Calculated properties

We ran DFT-PBE on Hg2 In1 Te4 Tl1 (I-42m, No. 121) and found that its net magnetic moment μ is 0.00 Bohr magnetons per atom.
We ran DFT-r2SCAN on Pt2 Re1 W1 (Cmcm, No. 63) and found that its modulus of rigidity (G) is 153 GPa and its elastic modulus is 398 GPa.
When Au3 H4 P3 (C2/c, No. 15) is calculated with DFT-r2SCAN, the ΔE vs. competing phases is 36 meV per atom.
When Cu2 O4 Tl1 V1 (P42/m, No. 84) is calculated with DFT-r2SCAN, the net magnetic moment μ is 0.00 Bohr magnetons per atom.